{"formula": "scheelite-type SrCrO4", "xc": "r2SCAN with HSE06 band edges", "remark": "only lower bounds", "p type limit above valence band [eV]": 1.77, "n type limit below conduction band [eV]": -0.62}
{"formula": "Ba2IrO4", "sg": "I41/acd", "case": "(101) surface, ending in O over BaO and Ir", "xc": "r2SCAN", "tensile surface stress averaged over directions [N/m]": 0.0}
{"formula": "Sr3AlP3", "sg": "Cmce", "case": "interstitial Al, in the growth that favours it most", "xc": "r2SCAN+rVV10 with HSE06 band edges", "formation energy with Fermi level at valence band top (charge +3) [eV]": -1.28, "formation energy with Fermi level at valence band top (charge +1) [eV]": 1.24}
{"formula": "Cd4Te3Se", "sg": "Pmm2", "case": "In replacing Cd, site 1a at 0 0 0, in the growth that favours it most", "xc": "r2SCAN+rVV10 with HSE06 band edges", "formation energy with Fermi level in mid gap [eV]": -0.14}
{"formula": "AgHgPS4 (1 0 -1) surface", "sg": "Pc", "case": "S-terminated, with 2 S beneath, from the bulk band edges", "xc": "HSE06", "ionization energy [eV]": 6.91}
{"formula": "Zr3C2N", "sg": "P-3m1", "case": "(10-12) surface, ending in Zr3C2N over Zr3C2N", "xc": "r2SCAN", "work function [eV]": 3.05}
{"formula": "CrSb2Se4", "sg": "C2/m", "xc": "r2SCAN+rVV10", "layer net moment [μB per formula unit]": 4, "layer thickness between outermost nuclei [Å]": 4.83, "layer spacing in the crystal [Å]": 6.89, "shortest contact between layers [Å]": 3.18}
{"formula": "tetragonal BaTiO3 (2 1 0) surface", "case": "terminated by a half layer of BaO, with TiO2 beneath, from the bulk band edges", "xc": "HSE06", "ionization energy [eV]": 5.89}
{"formula": "Cs2LiScCl6", "sg": "R-3m", "case": "Ba replacing Cs, site 6c at 0 0 0.13", "xc": "r2SCAN+rVV10 with HSE06 band edges", "remark": "further charges may be stable", "transition level above valence band (+1/0) [eV]": 4.24, "transition level below conduction band (+1/0) [eV]": 1.17}
{"formula": "Na2UTe2O10", "sg": "C2/m", "case": "(20-1) surface, ending in O over Na", "xc": "r2SCAN", "tensile surface stress averaged over directions [N/m]": 0.3}
{"formula": "In2V2O7", "sg": "Cm", "case": "(010) surface, ending in In over 2 O", "xc": "r2SCAN+U", "outer atoms move out from slab middle (In) [Å]": 0.38}
{"formula": "gamma-orthorhombic B", "case": "substitutional Si atom, site 4g at 0.33 0.98 0", "xc": "HSE06", "remark": "further charges may be stable", "transition level above valence band (+1/0) [eV]": 2.17, "transition level below conduction band (+1/0) [eV]": 0.04}